According to GGA-PBEsol, the Si(111) surface functionalized with an equimolar H/OH/SH monolayer at a strain of +2.8% (remark: counted from the hydrogen-terminated face) has a change in surface stress of 0.227 N/m.

According to GGA-PBEsol, CH3/Ge(111) under +0.5% strain (remark: counted from the hydrogen-terminated face) has a change in surface stress of -0.00305 N/m.

According to GGA-PBEsol, Cl/Si(111) at −1% strain (remark: counted from the hydrogen-terminated face) has a change in surface stress of -0.338 N/m.

At the DFT code (LDA) level, Si(111) with mixed H/I/OCH3 termination (1/3 ML each) under −1.5% strain (remark: counted from the hydrogen-terminated face) shows a change in surface stress of -0.114 N/m.

At the DFT code (LDA) level, ⅔ CN + ⅓ Sb on the Si face of 3C-SiC(111) at −0.5% strain (remark: counted from the hydrogen-terminated face) shows a change in surface stress of -5.18 N/m.

At the GGA-PBEsol level, the C face of 3C-SiC(111) with 1/3 ML each of CN, H and SiH3 at a strain of +2.6% (remark: counted from the hydrogen-terminated face) shows a change in surface stress of -0.719 N/m.

According to VASP (PBE), NC adsorbed on the Si-terminated 3C-SiC(111) surface at a strain of −3% (remark: counted from the hydrogen-terminated face) has a change in surface stress of -3.80 N/m.

According to VASP (PBE), ⅓ Br + ⅓ CH3 + ⅓ H on Si(111) at −2% strain (remark: counted from the hydrogen-terminated face) has a change in surface stress of -0.0310 N/m.

According to our DFT code (LDA), ⅔ H + ⅓ Sb on Ge(111) at −1% strain (remark: counted from the hydrogen-terminated face) has a change in surface stress of -0.249 N/m.

According to GGA-PBEsol, Si(111) with mixed H/I/OH termination (1/3 ML each) under −2% strain (remark: counted from the hydrogen-terminated face) has a change in surface stress of 0.0193 N/m.

At the GGA-PBEsol level, the (111) surface of diamond strained by +1% and fully terminated with equal numbers of chlorine, fluorine and hydrogen atoms (remark: counted from the hydrogen-terminated face) shows a change in surface stress of -3.28 N/m.

At the VASP (PBE) level, the +2.5% strained C-terminated 3C-SiC(111) surface functionalized with ⅔ CN and ⅓ As (remark: counted from the hydrogen-terminated face) shows a change in surface stress of -6.90 N/m.